First-principles data

## K2Sb2SeTe3 [P1], neutral Te-on-Se antisite, 32-atom cell
HSE06 results
theoretical widest band gap in the vicinity of the Fermi level: 1.300 eV
theoretical gap between the highest occupied and lowest unoccupied levels: 1.300 eV

## CuPt-ordered InP0.5As0.5, zinc-on-indium substitution (ZnIn) (next to 3 As and 1 P), 1 in 14
r²SCAN results
theoretical widest band gap in the vicinity of the Fermi level: 0.551 eV
theoretical gap between the highest occupied and lowest unoccupied levels: 0.000 eV

## Sn2OFBr [Cmme]
SevenNet-l3i5 (machine-learned potential) results
remark: without LO-TO splitting
highest optical phonon frequency at Γ: 334 cm^-1

## rhombohedral As4Ga4InN [R3m, #160], neutral vacancy on the arsenic sublattice (VAs) (site 4 of 4), 40-atom cell, from the pure elements
PBEsol results
formation energy: 2.8 eV

## hexagonal Ga2Pd4ScZr [P-6m2, #187], gold-on-palladium substitution (AuPd) (next to 3 Ga, 4 Pd, 3 Sc and 1 Zr), 1 in 16
r²SCAN results
substitution energy E_sub: 0.3 eV

## monoclinic BrHK2O [P2_1/m, #11], (100) slab, 6.3 Å film
LDA results
theoretical bandgap: 3.3 eV

## triclinic BaCu8P4 [P-1, #2], gold-on-copper substitution (AuCu) (11-fold site), 1 in 16
r²SCAN+SOC results
remark: doubtful: it includes the strain energy of another functional's geometry
substitution energy E_sub: 0.6 eV

## Mg8SiGe3O16 [Pm]
OFR2 results
reciprocal of the direction-averaged inverse hole effective mass: 2.217 m_e

## orthorhombic CuF3Na [Pnma, #62], (001) slab, 5.4 Å film
PBEsol+U results
remark: doubtful: the run may have ended in a false, metastable or unconverged electronic or spin state
E_vac − E_F: 5.8 eV

## cubic AuCo4Zr [F-43m, #216], iridium-on-cobalt substitution (IrCo), 1 in 16
PBEsol+DMFT results
maximum PM-phase persistent d-shell moment: 0.748 μ_B
max. d-shell μ_inst: 1.576 μ_B

## triclinic Al3CaGe [P1, #1], neutral vacancy on the aluminum sublattice (VAl) (site 2 of 3), 25-atom cell, from the pure elements
HSE06 results
remark: doubtful: it includes the strain energy of another functional's geometry
formation energy: 0.3 eV

## hexagonal Fe3GaTa2 [P6_3/mmc, #194], (10-10) slab, 8.3 Å film
PBEsol results
magnetization M: 0.7 μB/atom

## Sr2Ir2Si [C2/c], (100) surface, 9.6 Å film
LDA results
E_vac − E_F: 3.0 eV

## monoclinic Pt2S8SnTi [P2/m, #10], neutral tin antisite on the sulfur site (SnS) (site 4 of 4), 24-atom cell, from the pure elements
PET-OMat-S (machine-learned potential) results
remark: doubtful: it includes the strain energy of another functional's geometry
formation energy: 0.8 eV

## monoclinic BiInSb2Se6 [Cm, #8]
r²SCAN+D3(BJ) results
ΔE_f: -0.4 eV per atom

## tetragonal Ba5Bi2O2 [P4/mmm, #123], neutral vacancy on the oxygen sublattice (VO), 36-atom cell, from the pure elements
SevenNet-l3i5 (machine-learned potential) results
formation energy: 4.3 eV

## monoclinic GeLu [P2_1/m, #11]
PBEsol results
density of states N(E) averaged over approximately E_F ± 0.4 eV: 0.439 states/eV per atom
G_Hill: 60.42 GPa
Young's modulus E in the Hill approximation: 148.9 GPa
ν_VRH: 0.232
polycrystalline longitudinal elastic wave velocity v_l: 4.146 km/s
transverse elastic wave velocity in the polycrystal: 2.450 km/s

## tetragonal Al3Pt2Rh [P4/mmm, #123]
PBEsol+DMFT results
maximum PM-phase persistent d-shell moment: 0.054 μ_B
max. d-shell μ_inst: 1.112 μ_B
quasi-particle mass in units of the bare band mass: 1.020

## MgAg2SnSe4 [I-4], Ga substituting for Sn, 1 in 4
r²SCAN+SOC results
remark: doubtful: it includes the strain energy of another functional's geometry
substitution energy E_sub: 0.0 eV

## monoclinic Bi2O10Se3 [C2/c, #15], phosphorus-on-bismuth substitution (PBi), 1 in 4
HSE06 results
a: 17.18 angstrom
b: 7.546 angstrom
lattice parameter c: 8.312 angstrom
per-atom volume change ΔV/V_0: 3.370 %

## cubic AuCa2Pd [Fm-3m, #225], (110) slab, 5.0 Å film
BEEF-vdW results
remark: doubtful: it includes the strain energy of another functional's geometry
surface energy σ: 0.6 J/m²

## orthorhombic Mg3S3TeZn [Pmm2, #25]
PBEsol results
effective mass of electrons: 0.22 m_e

## 1T-CrTe2, atomically thin sheet, 3 layers
LDA results
cleavage energy: 0.5 J/m²

## tetragonal ordered HgS0.4Te0.6 [I-4m2, #119], (100) slab, 4.4 Å film
HSE06 results
remark: doubtful: the cells may differ in a second way, such as a distortion that only some of them made, so their differences needn't come from the stated change
theoretical direct gap E_g,dir: 1.577 eV

## ThPtIn [P-62m], neutral Th-on-In antisite, 27-atom cell
r²SCAN+D3(BJ) results
density of states N(E) averaged over approximately E_F ± 0.4 eV: 0.517 states/eV per atom

## BaMg5Ga2 [Immm]
r²SCAN+SOC results
density of states N(E) averaged over approximately E_F ± 0.2 eV: 0.391 states/eV per atom

## monoclinic Al2Ga5N5P2 [Cm, #8]
PBEsol results
average volume per atom: 13 Å^3/atom

## Ag3AuAl4S2Te6 [P1]
PET-OMAD-S+D3(BJ) (machine-learned potential) results
elastic Debye temperature θ_D: 196.8 K

## rhombohedral NiO3Pt [R-3, #148], (11-20) slab, 7.7 Å film
HISS results
remark: not the ground state
magnetization M: 0.3 μB/atom

## monoclinic Bi2SSeTe [C2/m, #12]
PET-MAD-S 1.6+D3(BJ) (machine-learned potential) results
bulk modulus B: 28 GPa

## orthorhombic NiPd3Zn2 [Cmmm, #65], (010) slab, 6.3 Å film
HISS results
magnetization M: 0.2 μB/atom

## tetragonal Al2Se4Te [I4/m, #87], (100) slab, 11.2 Å film
HSE06 results
theoretical direct gap E_g,dir: 2.101 eV